Computed values

Task: estimate the DFT (r2SCAN) result for monoclinic ordered In₀.₂₅Ga₀.₇₅N (#8).
Answer: linear thermal expansion coefficient αa at 300 K 3.7 10⁻⁶/K, axial thermal expansivity (1/b)(db/dT) at 300 K 3.5 10⁻⁶/K and coefficient of thermal expansion (CTE) in the c direction at 300 K 4.9 10⁻⁶/K

Q: What does HSE06 + spin-orbit coupling give for electron carriers in monoclinic AgScV₂O₇ (#5)?
A: The thermoelectric power (TEP) at 900 K with doping of 1e+18 per cubic centimetre is -811 uV/K, the thermoelectric power (TEP) at 900 K with doping of 1e+19 per cubic centimetre is -612 uV/K, the thermoelectric power (TEP) at 900 K with doping of 1e+20 per cubic centimetre is -414 uV/K and the thermoelectric power (TEP) at 900 K with doping of 1e+21 per cubic centimetre is -220 uV/K.

Task: estimate the DFT (r2SCAN) result for orthorhombic CuGaSeS (#24).
Answer: root-mean-square displacement of selenium atoms along a at 298 K 0.089 Å, RMS atomic displacement (Se, b axis, 298 K) 0.094 Å, √⟨u_c²⟩ of Se at 298 K 0.091 Å, root-mean-square displacement of sulfur atoms along a at 298 K 0.091 Å, RMS atomic displacement (S, b axis, 298 K) 0.091 Å and √⟨u_c²⟩ of S at 298 K 0.093 Å

Q: What does r2SCAN+rVV10 give for tetragonal SrLa₂Te₄ (#122) (at 600 K)?
A: The size of cubic forces relative to harmonic forces in per cent for classical thermal motion is 25, the percentage contribution of four-phonon processes to the scattering of heat-carrying phonons is 14 and the coherence contribution to lattice thermal conductivity in percent is 29.

Task: estimate the r2SCAN and HSE06 result for tetragonal RbNi(CN)₂Cl (#139).
Answer: frequency of the strongest IR mode 2202 cm-1, intensity of the strongest IR band 414 km/mol, total infrared intensity 837 km/mol and frequency of the highest polar LO mode 2208 cm-1

Task: estimate the r2SCAN + spin-orbit coupling result for electron carriers in trigonal GaGeAsSe (#156) (remark: The undoped crystal's own electrons and holes change the coefficient by 10 μV/K or more up to 10¹⁸ per cm³ at 900 K, and the second set's often at heavier doping and lower temperature too. Those values hang on the gap, and on giving electrons and holes the same relaxation time. r2SCAN usually makes a gap too narrow. HSE06 gives these bands a gap of 1.10 eV).
Answer: thermoelectric power (TEP) at 600 K with doping of 1e+18 per cubic centimetre -595 uV/K, thermoelectric power (TEP) at 600 K with doping of 1e+19 per cubic centimetre -400 uV/K, thermoelectric power (TEP) at 600 K with doping of 1e+20 per cubic centimetre -219 uV/K and thermoelectric power (TEP) at 600 K with doping of 1e+21 per cubic centimetre -87 uV/K

Task: estimate the r2SCAN+rVV10 result for Ag2BeSiTe4 (I-4) (remark: without LO-TO splitting).
Answer: top zone-centre optical mode 438 cm-1

Measurements on BaTiO3 (P4mm) find an electronic permittivity of 5.8 (square of refractive index).
Q: What does DFT (r2SCAN) give for cubic barium titanate?
A: The average ion-clamped dielectric constant is 6.04.